Formula & Space group & Case & Theory & Remark & Result \\
\hline
monoclinic hafnium oxide & - & C_i, net magnetization 1 μB (q = -1), 0 μB (q = -2), metastable geometry for q = -1 & HISS & one charge is never the lowest (negative U); the host also self-traps holes; from an extrapolated curve; such barriers missed their lab check, and real ones can be far lower & Eb,p (classical, CC diagram, q = -2 before capture) 2.10 eV \\
4H-silicon carbide & P63mc, #186 & Mg_Si-V_C complex, C at the h site, Si at the k site, total moment 1 μB for q = -1 and 0 μB for q = -2, metastable geometry for q = -1 & DD-r²SCAN & such barriers missed their lab check, and real ones can be far lower & classical electron-capture energy barrier from the crossing of the configuration-coordinate curves, initial charge -1 0.00 eV; non-radiative electron-capture barrier by Marcus theory, starting from charge state -1 0.00 eV \\
wurtzite GaN & P63mc & Sc on Ga's site next to a vacancy of Ga, net spin 1 μB at charge -2 and 0 μB at charge -3 & HISS & from an extrapolated curve; such barriers missed their lab check, and real ones can be far lower & Eb,p (classical, CC diagram, q = -3 before capture) 1.50 eV \\
beta-silicon nitride & P63/m, #176 & S_N, N site in a shell of 3 Si, mean radius 1.73 Å, charge states +1 and 0 with net moments of 0 μB and 1 μB respectively & HSE06 hybrid DFT & one charge is never the lowest (negative U); one vibration describes it poorly; from an extrapolated curve; such barriers missed their lab check, and real ones can be far lower & classical electron-capture energy barrier from the crossing of the configuration-coordinate curves, initial charge +1 0.07 eV; non-radiative electron-capture barrier by Marcus theory, starting from charge state +1 0.07 eV; Marcus barrier for valence-band hole capture by the 0 charge state 0.31 eV \\